compound, space group, case, method, remark, result
PtAg2Cu3(11-20) surface, No. 160, 4.1 Å film, r2SCAN meta-GGA, -, surface energy γ 1.50 J m⁻²
Zr5Ti3N8, P2/m, -, BEEF-vdW, -, average DOS within approximately ±0.4 eV of the Fermi level 0.393 states/eV per atom
YScPt(10-10) surface, No. 189, 18.3 Å film, r2SCAN+SOC, -, work function Φ 2.84 eV
CaLaSe2, No. 141, -, r2SCAN+SOC, -, average DOS within approximately ±0.4 eV of the Fermi level 0.385 states/eV per atom
Sr2H2BrI, No. 99, "S(Br) defect, 1 in 4", HSE06 hybrid DFT, -, calculated max. energy gap near EF 2.763 eV; calculated ε(lowest unoccupied) − ε(highest occupied) 1.243 eV; total spin moment ms of the cell 1 μ_B; maximum local spin moment 0.734 μ_B
Sr3Mn2NiO9, P-3m1, -, r2SCAN meta-GGA, -, net magnetization 0.45 μ_B/atom
V7W6, No. 166, -, HSE06 hybrid DFT, doubtful: it includes the strain energy of another functional's geometry, formation energy from the elements 0.00 eV/atom
Bi2SSeTe, No. 12, -, rev-vdW-DF2, -, formation energy from the elements -0.37 eV/atom